At the PW6B95-D3(BJ)//ωB97X-D3(BJ) level, the post-reaction complex of the ligand exchange PtF6 + BH3 → PtHF5 + BH2F in the gas phase (spin multiplicity 3) (remark: not checked against measurements; strong spin-orbit coupling is left out) shows a ΔH_298 with respect to the isolated reactants of -296.1 kJ mol⁻¹.
According to PW6B95-D3(BJ)//ωB97X-D3(BJ), the entrance-channel complex of the gas-phase Rh(CH2CHCH2)3 + Al(CH3)2Cl → Rh(CH2CHCH2)2Cl + Al(CH2CHCH2)(CH3)2 exchange reaction (calculated as a singlet) (remark: not checked against measurements) has a ΔH_298 with respect to the isolated reactants of -64.9 kJ mol⁻¹.
At the r2SCAN-D4//ωB97X-D3(BJ) level, the reactant complex of the gas-phase ligand exchange MoCp(CO)2(NO) + AlCl3 → MoCl(CO)2(NO) + AlCpCl2 (calculated as a singlet) (remark: not checked against measurements) shows a ΔH_298 with respect to the isolated reactants of -76.6 kJ mol⁻¹.
According to PBE0-D3(BJ)//ωB97X-D3(BJ), the reactant complex of the gas-phase reaction HfCp2Cl2 + C6H5OH → Hf(OC6H5)Cp2Cl + HCl (singlet; second reactant: a molecular model of a phenolic hydroxyl; surface modeled: an oxidised carbon mask, or a resist) (remark: not checked against measurements) has a ΔH_298 with respect to the isolated reactants of -35.3 kJ mol⁻¹.